First-principles data

With HSE06 on r²SCAN geometries, we obtain for an O atom (bonded to 1 In and 2 Ga; 3.54 Å from the defect) at interstitial H (charge +1; as a hydroxyl; nearest metals Zn at 2.5 Å, Ga at 2.5 Å, In at 2.6 Å, In at 3.4 Å and In at 3.4 Å) in glassy InGaZnO4 (remark: such values missed their lab check; a learned potential made the glass) a C_Q(¹⁷O) of -3.85 MHz.